Calculated properties

When a metal with a share of the trapped electrons at an O vacancy holding one H (charge -1; with two electrons trapped on metals) in amorphous Ga2O3 (a-Ga2O3) is calculated with r²SCAN ΔSCF (remark: not checked against measurements; a learned potential made the glass; some sites aren't minima in HSE06; some sites include a lasting rearrangement of the glass), the site-to-site variation (1σ) in the Ga 2p core-level shift across the 52 sites where the atom in question is Ga is 0.30 eV.
We ran transition-state theory with Eckart tunneling on r²SCAN-D4//ωB97X-D3(BJ) on the gas-phase protolysis Ta(CH3)(OH)2Cl2 + H2O → Ta(OH)3Cl2 + CH4 (remark: the same calculation in ωB97M-V missed its lab check on rates) and found that its log₁₀ of the second-order rate constant (cm³ molecule⁻¹ s⁻¹) in the infinite-pressure limit at 100 °C is -14.6, its log₁₀ of the second-order rate constant (cm³ molecule⁻¹ s⁻¹) in the infinite-pressure limit at 200 °C is -14.4, its log₁₀ of the second-order rate constant (cm³ molecule⁻¹ s⁻¹) in the infinite-pressure limit at 300 °C is -14.3 and its log₁₀ of the second-order rate constant (cm³ molecule⁻¹ s⁻¹) in the infinite-pressure limit at 400 °C is -14.1.
We ran HSE on V_Si in zircon (ZrSiO4) (charge 0, spin 1, about C1 symmetry, nucleus: O with 2 Zr at 1.97 Å, 2.44 Å from the atom with the most spin) (remark: a lower, rearranged state exists; the state is in doubt) and found that its isotropic part of the ¹⁷O hyperfine tensor is -4.96 MHz, its A_dip(¹⁷O) (A∥ = A_iso + 2A_dip) is -3.28 MHz, its ¹⁷O nuclear quadrupole coupling e²Qq/h is -0.85 MHz, its η_EFG is 0.39, its spin density integrated over the atom's Voronoi cell is 0.038 electrons and its s-orbital spin population in the atom's PAW sphere is 0.002 electrons.
When gaseous ReO3Me (name: methyltrioxorhenium) is calculated with binary-encounter-Bethe (BEB) theory on G0W0 levels//ωB97X-D3(BJ) (remark: not checked against measurements), the σ_max (total electron-impact ionization) is 11.8 Å² and the peak position of the electron-impact ionization cross section is 89 eV.
We ran LDA on r²SCAN+rVV10 geometries on a wurtzite-phase Al0.86Sc0.14N (0001) layer between two grounded N-terminated WN (0001) contacts (single-domain ordered alloy film of 8 cation planes, less abundant cation in zigzag chains, atomically sharp contacts to NiAs-type WN strained to the film) (remark: the same calculation in HSE06 missed its lab check; an electrode reconstructed) and found that its electron injection barrier at the electrode from which the polarization points away is 2.58 eV, its electron Schottky barrier height with polarization pointing toward the interface is 2.86 eV, its hole SBH at the interface on the tail side of the polarization vector is 0.78 eV and its Schottky barrier for holes Φ_Bp (P toward the contact) is 0.51 eV.
When an M-phase (P21/c) ZrO2 (001) film with 6 layers of metal ions and vacuum on both sides (2×1 cell, bare, 2 Lu_Zr + 1 V_O per 54 Å² cell, dopants in the second cation layer) is calculated with PBEsol on r²SCAN+rVV10 geometries (remark: not checked against measurements; includes a move of the O vacancy to the surface), the Lu substitution energy, bixbyite-structure Lu2O3 consumed and monoclinic ZrO2 produced is 0.092 eV per Lu and the change in E_vac(dopant side) − E_vac(far side) due to doping is -1.31 eV.
When an O atom (bonded to 2 In, 1 Ga and 1 Zn at 1.92 to 2.31 Å) in amorphous In-Ga-Zn oxide (In:Ga:Zn = 3:1:1) (defect-free, quenched sample 7) is calculated with LAK on r²SCAN geometries (remark: such values missed their lab check; a learned potential made the glass), the nuclear quadrupole coupling constant C_Q of ¹⁷O is 1.96 MHz.
We ran HSE06 ΔSCF on r²SCAN geometries on the Zr_Hf–N_i center in monoclinic HfO2 (charge -1, on the O site with 3 Hf at 2.04 to 2.14 Å, atom: Zr with 7 O at 2.05 to 2.34 Å and 1 N at 2.22 Å, part of the defect) (remark: such values missed their lab check, which had only other elements) and found that its Zr 3d BE shift referenced to the zirconium-on-hafnium defect with charge 0 is -0.61 eV.
We ran HSE06 on r²SCAN geometries on an O atom (neighbours Ga at 1.86 Å (which has 4 O), Ga at 1.87 Å (3 O), Zn at 1.96 Å (5 O); 3.31 Å from the defect) at an O vacancy holding one H (charge 0; as H on metal; the missing O was bonded to 1 In, 1 Ga and 1 Zn; nearest metals Ga at 2.1 Å, Zn at 2.2 Å, In at 2.2 Å, Zn at 3.3 Å and Zn at 3.5 Å) in amorphous In-Ga-Zn oxide (In:Ga:Zn = 1:3:6) (remark: not checked against measurements; a learned potential made the glass; it may ionize in a larger cell; this form is never the stable one in HSE06) and found that its Fermi contact coupling A_iso of ¹⁷O is -84.0 MHz, its ¹⁷O hyperfine tensor eigenvalue closest to zero is -75.0 MHz, its ¹⁷O hyperfine tensor eigenvalue of second-largest magnitude is -76.0 MHz and its ¹⁷O hyperfine coupling A_zz (largest-magnitude principal value) is -101 MHz.
When an In atom (bonded to 5 O; 3.37 Å from the defect) at interstitial H (charge -1; as H on metal; nearest metals Zn at 1.6 Å, In at 2.1 Å, In at 2.6 Å, In at 3.0 Å and In at 3.4 Å) in amorphous In-Ga-Zn oxide (In:Ga:Zn = 2:1:2) is calculated with r²SCAN (remark: such values missed their lab check, which had only other elements; a learned potential made the glass; usually not the lowest form at this charge), the QCC C_Q for In-115 is 126 MHz and the quadrupolar asymmetry is 0.76.
We ran r²SCAN+rVV10 on the reaction H* + Br* → HBr(g) (recombinative desorption) at neighbouring atoms of two dimers in one row (Ge-H and Sn-Br) on otherwise H-covered Ge(001) with a (2×1) reconstruction (surface cell area 2.56 nm²) (remark: not checked against measurements) and found that its E_rxn to fully separated products is 2.36 eV, its pre-desorption reaction energy (to adsorbed products) is 2.14 eV and its desorption energy of the gas-phase product is 0.22 eV.
When an added F atom (bonded to 1 Hf at 1.91 Å; 1.5 Å into the amorphous HfO2 from the interface) at an O dangling bond (backed by one Hf) with F in place of the O (charge 0; 1.5 Å into the amorphous HfO2 from the interface) in a stack of monolayer WS2 capped with amorphous HfO2 is calculated with PBEsol ΔSCF on HSE06+D3(BJ) geometries (remark: atoms' shifts narrowly missed their lab check; one small model of the interface), the F 1s BE with respect to the VBM of monolayer WS2 (calibrated to one measured peak) is 683.02 eV.